DFT results

Calculations on Al$_{2}$SnO$_{5}$ in #63 with DFT-HSE06 yield a calculated bandgap energy of 5.19 eV.
With DFT-HSE06, we obtain for NaAsF$_{6}$ in #225 a calculated bandgap energy of 8.15 eV.
Calculations on TiBe$_{8}$Si$_{7}$As$_{4}$P$_{12}$ in #1 with an optimally tuned hybrid with spin-orbit coupling yield a calculated bandgap energy of 1.61 eV.
With DFT-HSE06, we obtain for melilite-type Ca$_{2}$BeSi$_{2}$O$_{7}$ a calculated bandgap energy of 6.89 eV.